Calculated properties

Within RS-DDH, Br replacing O (site 3 of 4) in Al2CaO4 [P2_1/m, No. 11] (sublattice concentration 1/16) is found to have a calculated maximum gap around the Fermi energy of 5.053 eV, a calculated occupied-unoccupied gap of 2.438 eV, a total spin moment m_s of the cell of 1 Bohr magnetons and a largest local spin magnetic moment μ_spin of 0.108 Bohr magnetons.